With PBEsol, we obtain for Sb as a dilute alloying solute in Ta48Ge15Sb in P1 a heat of solution of the dopant of 0.28 eV, a heat of solution of the dopant at saturation of 0.89 eV, a change of volume by one atom of the dopant of 7.2 Å³ and a binding energy of the dopant with a vacancy of 0.76 eV. With r2SCAN, we obtain for Sn as a dilute alloying solute in Cu24Al7Sn in Pm-3m a heat of solution of the dopant of 0.61 eV, a heat of solution of the dopant at saturation of 0.61 eV, a change of volume by one atom of the dopant of 7.8 Å³ and a binding energy of the dopant with a vacancy of 0.26 eV. With r2SCAN, we obtain for Se as a dilute alloying solute in Cu24Ge7Se in Imm2 a heat of solution of the dopant of 0.60 eV, a heat of solution of the dopant at saturation of 1.22 eV, a change of volume by one atom of the dopant of 4.7 Å³ and a binding energy of the dopant with a vacancy of 0.30 eV. Calculations on Ca as a dilute alloying solute in CaZr35 in P-6m2 with r2SCAN yield a heat of solution of the dopant of 1.09 eV, a heat of solution of the dopant at saturation of 1.09 eV, a change of volume by one atom of the dopant of 6.8 Å³ and a binding energy of the dopant with a vacancy of 0.24 eV.